Simulation summary

| formula | space group | case | theory | largest lasting moment of a d shell in the paramagnet [μB] | largest instantaneous moment of a d shell [μB] |
|---|---|---|---|---|---|
| tetragonal KRuO4 | No. 88 | Sr_K, 1-in-4 replacement | PBEsol+DMFT | 0.769 | 1.766 |